Calculated properties

Compound & Case & Theory & Remark & Result \\
\hline
amorphous In-Ga oxide (In:Ga = 3:1) & O atom (neighbours In at 2.04 Å (which has 4 O), In at 2.06 Å (5 O), In at 2.09 Å (5 O); 2.54 Å from the defect) at an O vacancy (charge 0; the missing O was bonded to 2 In and 1 Ga; nearest metals Ga at 1.6 Å, In at 2.2 Å, In at 2.6 Å, Ga at 3.0 Å and In at 3.6 Å), 1 eV broadening, energy scale calibrated to ZnO's measured peak & LAK with a full core hole on r2SCAN geometries & such values missed their lab check; a learned potential made the glass & rising-edge energy at 0.25 Mb in the O K-edge absorption spectrum 531.12 eV; O K-edge XAS centroid (528–548 eV) 538.24 eV; E_peak (O K-edge XAS, peak 1 of 2) 533.2 eV; energy of the 2nd of 2 maxima in the oxygen K-edge X-ray absorption spectrum 541.8 eV \\
a-In–Ga–Zn–O with cation ratio In:Ga:Zn = 1:1:2 & O atom (neighbours Ga at 1.83 Å (which has 4 O), Ga at 1.96 Å (5 O), Zn at 2.00 Å (4 O)), non-defective cell, melt-quench realization 1, spectrum broadened by 1 eV, photon energies calibrated using the experimental ZnO peak & r2SCAN with half a core hole & such values missed their lab check; a learned potential made the glass & rising-edge energy at 0.25 Mb in the O K-edge absorption spectrum 532.18 eV; O K-edge XAS centroid (528–548 eV) 539.24 eV; E_peak (O K-edge XAS, peak 1 of 4) 534.2 eV; energy of the 2nd of 4 maxima in the oxygen K-edge X-ray absorption spectrum 538.1 eV; energy of the 3rd of 4 absorption maxima at the oxygen K edge 541.4 eV; O K-edge XANES peak energy (peak 4 of 4) 547.0 eV \\
a-In–Ga–Zn–O with cation ratio In:Ga:Zn = 1:1:4 & O atom (neighbours Zn at 1.87 Å (which has 4 O), Zn at 1.94 Å (5 O), Zn at 2.03 Å (6 O), Ga at 2.04 Å (5 O)), non-defective cell, melt-quench realization 3, spectrum broadened by 1 eV, photon energies calibrated using the experimental ZnO peak & LAK with a full core hole on r2SCAN geometries & such values missed their lab check; a learned potential made the glass & rising-edge energy at 0.25 Mb in the O K-edge absorption spectrum 532.14 eV; O K-edge XAS centroid (528–548 eV) 538.84 eV; E_peak (O K-edge XAS, peak 1 of 4) 534.7 eV; energy of the 2nd of 4 maxima in the oxygen K-edge X-ray absorption spectrum 537.2 eV; energy of the 3rd of 4 absorption maxima at the oxygen K edge 540.8 eV; O K-edge XANES peak energy (peak 4 of 4) 543.7 eV \\
a-In–Ga–Zn–O with cation ratio In:Ga:Zn = 2:1:2 & O atom (neighbours Zn at 1.95 Å (which has 5 O), Zn at 2.10 Å (5 O), Zn at 2.11 Å (5 O), In at 2.22 Å (6 O)), non-defective cell, melt-quench realization 3, spectrum broadened by 1 eV, photon energies calibrated using the experimental ZnO peak & r2SCAN with half a core hole & such values missed their lab check; a learned potential made the glass & rising-edge energy at 0.25 Mb in the O K-edge absorption spectrum 531.48 eV; O K-edge XAS centroid (528–548 eV) 538.57 eV; E_peak (O K-edge XAS, peak 1 of 4) 534.0 eV; energy of the 2nd of 4 maxima in the oxygen K-edge X-ray absorption spectrum 537.7 eV; energy of the 3rd of 4 absorption maxima at the oxygen K edge 539.5 eV; O K-edge XANES peak energy (peak 4 of 4) 543.6 eV \\